Simulation summary

| crystal | symmetry | case | theory | remark | result |
|---|---|---|---|---|---|
| orthorhombic MnCoPt2Pd2Ni2 | Pmmm | 1/1 superlattice | vdW-DF2 | doubtful: it includes the strain energy of another functional's geometry | enthalpy of formation 0.01 eV per atom |
| tetragonal CdAlGaS4 | I-4 | 1/1 superlattice | SevenNet-0 (machine-learned potential) | - | stiffness matrix element C44 28.10 GPa; highest zone-center phonon frequency of the computed cell 403.8 cm^-1; ν_VRH 0.266; speed of sound (longitudinal, polycrystalline) 4.223 km s⁻¹; speed of sound (shear waves, polycrystal) 2.383 km s⁻¹; elastic Debye temperature θD 275.3 K |
| Bi2Se2Te | - | atomically thin sheet, two monolayers in the same orientation, selenium above selenium | HSE06@PBE | - | theoretical minimum direct band gap 1.581 eV |
| orthorhombic Cu2RhNiAl4 | Pmm2 | - | PET-OMat-S (machine-learned potential) | - | average volume per atom 13.0 Å³ per atom |
| monoclinic HfSn3Se8 | Cm | - | PBE+D3(BJ) | - | average volume per atom 25.4 Å³ per atom |
| cubic Mn6InGaC2 | Fm-3m | 1/1 superlattice | DFT-LDA | - | average volume per atom 10.8 Å³ per atom |
| trigonal PdPtTe2Se2 | P3m1 | 1/1 superlattice | DFT (PBE) | - | average DOS within approximately ±0.4 eV of the Fermi level 0.387 states/eV per atom |
| rhombohedral K2SeBr3Cl3 | R3m | 1/1 superlattice | HSE06@PBE | - | theoretical VBM–CBM gap 2.79 eV |
| tetragonal CsLu2CAs | P4mm | - | PET-OMAD-S (machine-learned potential) | - | enthalpy of formation -0.33 eV per atom |
| In2Te3 | - | sheet, two layers, turned 180°, Te over Te | DFT-LDA | - | theoretical VBM–CBM gap 0.00 eV |
| trigonal SnPbSi2Ge4 | P3m1 | 2/2 superlattice | PET-OMAD-S (machine-learned potential) | - | enthalpy of formation 0.17 eV per atom |
| tin disulfide | - | atomically thin sheet | rVV10 | - | theoretical minimum direct band gap 1.774 eV |
| NiClBr | - | atomically thin sheet, parallel bilayer, Cl-on-Ni stacking | PBE+D3(BJ) | doubtful | maximum site-projected spin moment 1.438 μB; binding energy per unit area between the two layers 0.242 J m⁻² |
| orthorhombic Sn2SSe | Pmn2_1 | - | GW (G0W0 from PBE) | - | theoretical VBM–CBM gap 1.01 eV |
| SnCdS2 | R-3m | - | DFT (PBEsol) | - | enthalpy of formation -0.48 eV per atom |
| orthorhombic CsRbO2 | Pmmm | 2/2 superlattice | HSE06@PBE | - | theoretical VBM–CBM gap 3.48 eV |
| Pd2Ni2SeSTe2 | P3m1 | 1 + 1 superlattice | rSCAN | doubtful: it includes the strain energy of another functional's geometry | enthalpy of formation -0.22 eV per atom |
| SnSSe | - | atomically thin sheet, parallel bilayer, Se-on-Sn stacking | PBE0@PBE | doubtful | ionisation energy 7.26 eV |
| rhombohedral Na2TaNbO6 | R3 | - | r2SCAN meta-GGA | - | crystallographic density Dx 5.813 g/cm³; nearest-neighbor distance averaged over all atoms 2.006 Å; a 5.481 Å; c-axis length 13.70 Å; mean bond length at the Na site for 6-fold coordination 2.465 Å |
| hexagonal WMoS4 | P-6m2 | - | rev-vdW-DF2 | - | Hill-averaged shear modulus GH 41.17 GPa; E_VRH 100.3 GPa; stiffness matrix element C11 234.2 GPa; stiffness matrix element C12 55.87 GPa; stiffness matrix element C13 11.15 GPa; stiffness matrix element C33 53.18 GPa |
| triclinic Mg2Zn2S2SeTe | P1 | 2/2 superlattice | PET-MAD-S 1.6 (machine-learned potential) | - | enthalpy of formation -1.14 eV per atom |
| InGaSSe | - | sheet, two layers, turned 180°, Se over Ga | PBE+D3(BJ) | - | a 3.804 Å; nearest-neighbor distance averaged over all atoms 2.513 Å; thickness between the outermost atoms 13.15 Å; spacing d between monolayer centers in the bilayer 8.103 Å |
| molybdenum disulfide | - | atomically thin sheet | DFT-LDA | - | ionisation energy 6.16 eV |
| MoSeTe | - | atomically thin sheet, two monolayers stacked with a 180° twist, tellurium over hollow sites | rev-vdW-DF2 | - | theoretical VBM–CBM gap 0.75 eV |
| InS | - | sheet, two layers, turned 180°, S over a hollow | HSE06 hybrid DFT | - | conduction band minimum below the vacuum level 4.37 eV |
| In2Al2AsP2Sb | Pm | - | DFT-LDA | doubtful: it includes the strain energy of another functional's geometry | enthalpy of formation -0.27 eV per atom |
| orthorhombic InAlP2 | Pmc2_1 | - | DFT-LDA | - | average volume per atom 22.3 Å³ per atom |
| tetragonal Al2AsBi | P-4m2 | - | DFT (PBEsol) | doubtful: the gap is so narrow that the bands may be crossed or inverted | theoretical VBM–CBM gap 0.11 eV |
| hexagonal NiPd | P-6m2 | 1/1 superlattice | DFT (PBE) | - | average DOS within approximately ±0.4 eV of the Fermi level 1.650 states/eV per atom; spin polarisation in the vicinity of the Fermi level -68.78 %; maximum site-projected spin moment 0.839 μB |
| hexagonal PdPtAu2 | P-6m2 | 4/4 superlattice | DFT-LDA | - | theoretical VBM–CBM gap 0.00 eV |
| orthorhombic Fe4NiPtB6 | Amm2 | 1/1 superlattice | DFT-LDA | - | total magnetic moment per atom 0.18 μB/atom |
| orthorhombic Sc2TaNbO8 | Cmmm | 2/2 superlattice | HSE06 hybrid DFT | - | theoretical VBM–CBM gap 3.69 eV |